- Cd10Ag11Rb3 (P-6, #174): r2SCAN+rVV10 net moment 0.0 μB per atom
- Ca3Rb2Si4Te4O24 (R-3, #148): r2SCAN+rVV10 net moment 0.0 μB per atom
- Ir4Sb3Te5 (R3, #146): r²SCAN net moment 0.0 μB per atom
- ZnB12C2 (Imma): r²SCAN net moment 0.0 μB per atom
- Y3Ge4 (Cmcm, #63): r2SCAN+rVV10 net moment 0.0 μB per atom
- Pb2Rh3Sc2 (P4/mmm, #123): r²SCAN net moment 0.0 μB per atom
- Y4Pa3As7 (I4/mmm): r²SCAN (remark: the magnetic order is undecided) net moment 0.1 μB per atom
- beryllium arsenide (I-42d, #122): HSE06 net moment 0.0 μB per atom